Ti4C3 (space group R-3m) by DFT (PBEsol) => lattice parameter a 3.515 Å, length of lattice vector c 24.22 Å
Nb2Ta2HfC5 (space group Cm) by DFT (r2SCAN) => lattice parameter a 5.520 Å, b-axis length 3.187 Å, length of lattice vector c 13.11 Å
VWS3Se (space group P3m1), arsenic incorporated on the selenium sublattice, on 1 of 4 sublattice sites by PBE+D3(BJ) => lattice parameter a 3.184 Å, length of lattice vector c 11.84 Å, average distance from the dopant site to its 3 nearest neighbors 2.557 Å, change in cell volume per atom -1.007 %
GaInS3 (space group R3c), zinc incorporated on the indium sublattice, on 1 of 6 sublattice sites by DFT (PBE) => lattice parameter a 6.408 Å, length of lattice vector c 17.24 Å, average distance from the dopant site to its 6 nearest neighbors 2.546 Å, change in cell volume per atom -1.413 %
InSi2TaO8 (space group I-4m2), titanium incorporated on the indium sublattice, on 1 of 4 sublattice sites by DFT (PBE) => lattice parameter a 6.574 Å, length of lattice vector c 5.982 Å, average distance from the dopant site to its 8 nearest neighbors 2.175 Å, change in cell volume per atom -0.972 %
GeSb2Se2Te2 (space group R3m) by rVV10 => lattice parameter a 4.226 Å, length of lattice vector c 40.65 Å
β-cristobalite silicon(IV) oxide (space group I-42d), nitrogen incorporated on the oxygen sublattice, on 1 of 16 sublattice sites by DFT (PBE) => lattice parameter a 5.031 Å, length of lattice vector c 7.468 Å, average distance from the dopant site to its 2 nearest neighbors 1.709 Å, change in cell volume per atom 1.276 %
HfZrSe2Te2 (space group P3m1), I substituting for Se (next to 3 Hf), 1 in 8 by r²SCAN+D3(BJ) => lattice parameter a 3.880 Å, length of lattice vector c 13.14 Å, average distance from the dopant site to its 3 nearest neighbors 2.973 Å, change in cell volume per atom 1.354 %
Mg3STe2 (space group P3m1), arsenic incorporated on the tellurium sublattice (site 1 of 2), on 1 of 8 sublattice sites by DFT (PBEsol) => lattice parameter a 4.291 Å, length of lattice vector c 10.85 Å, average distance from the dopant site to its 4 nearest neighbors 2.580 Å, change in cell volume per atom -2.082 %
Si3C (space group P-4m2), phosphorus incorporated on the silicon sublattice (next to 2 C), on 1 of 24 sublattice sites by DFT (PBE) => lattice parameter a 3.448 Å, length of lattice vector c 4.988 Å, average distance from the dopant site to its 2 nearest neighbors 1.953 Å, change in cell volume per atom -0.328 %
HgTe (space group F-43m), Zn substituting for Hg, 1 in 16 by DFT (PBEsol) => lattice parameter a 6.497 Å, average distance from the dopant site to its 4 nearest neighbors 2.658 Å, change in cell volume per atom -1.319 %
elemental iron (space group I4/mmm), aluminum substitutional, on 1 of 32 sublattice sites by DFT (PBE) => lattice parameter a 2.426 Å, length of lattice vector c 3.697 Å, average distance from the dopant site to its 12 nearest neighbors 2.538 Å, change in cell volume per atom 0.941 %
AlGaIn4N6 (space group Cm) by DFT (r2SCAN) => lattice parameter a 5.908 Å, b-axis length 10.25 Å, length of lattice vector c 5.484 Å, ρ_calc 6.397 g/cc, average distance from each atom to its closest neighbor 1.998 Å, lattice angle β of the conventional cell 90.05 deg
Al4P3As (space group R3m) by DFT (r2SCAN) => lattice parameter a 3.905 Å, length of lattice vector c 38.27 Å, ρ_calc 2.719 g/cc, average distance from each atom to its closest neighbor 2.378 Å, average distance from As to its 4 nearest neighbors 2.426 Å
orthorhombic LaBCO, nitrogen incorporated on the oxygen sublattice (site 4 of 4), on 1 of 14 sublattice sites by DFT (PBE) => lattice parameter a 3.859 Å, b-axis length 4.011 Å, length of lattice vector c 11.95 Å, average distance from the dopant site to its 2 nearest neighbors 1.902 Å, change in cell volume per atom 0.043 %
Ti3Sb (space group Pm-3n), Cd substituting for Sb, 25% Cd by DFT (PBE) => lattice parameter a 5.224 Å, average distance from the dopant site to its 12 nearest neighbors 2.975 Å, change in cell volume per atom 0.254 %
SnSi2Ge3 (space group Cm) by DFT (PBEsol) => lattice parameter a 17.66 Å, b-axis length 4.045 Å, length of lattice vector c 8.111 Å, lattice angle β of the conventional cell 103.3 deg
molybdenum sulfoselenide (space group P-3m1), bismuth incorporated on the molybdenum sublattice (next to 6 S), on 1 of 12 sublattice sites by PBE+D3(BJ) => lattice parameter a 3.283 Å, length of lattice vector c 24.56 Å, average distance from the dopant site to its 6 nearest neighbors 2.704 Å, change in cell volume per atom 3.488 %
Sn2S2TeSe, nanosheet by DFT (PBEsol) => lattice parameter a 3.753 Å, average distance from each atom to its closest neighbor 2.654 Å, z_max − z_min of the atomic positions 3.358 Å, average distance from Se to its 3 nearest neighbors 2.684 Å, average distance from Te to its 3 nearest neighbors 2.907 Å
NbTaSe2Te2 (space group P-6m2), bismuth incorporated on the selenium sublattice, on 1 of 8 sublattice sites by PBE+D3(BJ) => lattice parameter a 3.503 Å, length of lattice vector c 13.33 Å, average distance from the dopant site to its 3 nearest neighbors 2.977 Å, change in cell volume per atom 1.364 %
AlInScN3 (space group P3m1) by DFT (PBEsol) => lattice parameter a 3.122 Å, length of lattice vector c 7.612 Å, ρ_calc 5.913 g/cc, average distance from each atom to its closest neighbor 2.171 Å, average distance from In to its 6 nearest neighbors 2.291 Å
ZnCdTe2 (space group P3m1) by DFT (r2SCAN) => lattice parameter a 4.461 Å, length of lattice vector c 7.390 Å, ρ_calc 5.645 g/cc, average distance from each atom to its closest neighbor 2.702 Å, closest atom–atom distance 2.654 Å
metallic silver (space group Fm-3m), gold substitutional, 12.5% Au substitution by DFT (PBE) => lattice parameter a 4.146 Å, average distance from the dopant site to its 12 nearest neighbors 2.932 Å, change in cell volume per atom -0.138 %
AlIn2P3 (space group P3m1) by DFT (r2SCAN) => lattice parameter a 4.071 Å, length of lattice vector c 9.986 Å
MgZnO2 (space group Amm2), Cl substituting for O (next to 2 Mg and 3 Zn), under -0.5% of biaxial strain in the (10-10) plane, 1 in 16 by DFT (PBEsol) => lattice parameter a 4.260 Å, b-axis length 3.458 Å, length of lattice vector c 6.273 Å, average distance from the dopant site to its 5 nearest neighbors 2.364 Å, change in cell volume per atom 3.583 %
InSc2YN4 (space group I4/mmm) by DFT (PBEsol) => lattice parameter a 4.642 Å, length of lattice vector c 9.209 Å
CoNiGeSi, (001) film, about 9 Å thick (on the ordered crystal's own axes) by DFT (PBEsol) => lattice parameter a 4.498 Å, b-axis length 4.513 Å, average distance from each atom to its closest neighbor 2.310 Å, z_max − z_min of the atomic positions 7.929 Å
Zr3Hf2S10, phosphorus incorporated on the sulfur sublattice (site 2 of 5) in a sheet, on 1 of 20 sublattice sites by DFT (r2SCAN) => lattice parameter a 3.660 Å, b-axis length 15.99 Å, z_max − z_min of the atomic positions 2.993 Å, average distance from the dopant site to its 3 nearest neighbors 2.578 Å, relative change in area per atom -0.614 %
GaInSc2O6 (space group R3) by DFT (PBE) => lattice parameter a 5.330 Å, length of lattice vector c 14.38 Å
Al4GaAsSb4 (space group P1) by DFT (r2SCAN) => lattice parameter a 4.296 Å, b-axis length 6.062 Å, length of lattice vector c 11.36 Å, ρ_calc 4.391 g/cc, average distance from each atom to its closest neighbor 2.588 Å, closest atom–atom distance 2.478 Å
BiSeCl (space group Pnma) by DFT (PBEsol) => lattice parameter a 12.75 Å, b-axis length 4.070 Å, length of lattice vector c 7.281 Å
Cd2BaP2 (space group P-3m1), tin incorporated on the phosphorus sublattice, on 1 of 12 sublattice sites by DFT (r2SCAN) => lattice parameter a 4.449 Å, length of lattice vector c 7.676 Å, average distance from the dopant site to its 4 nearest neighbors 2.831 Å, change in cell volume per atom 2.222 %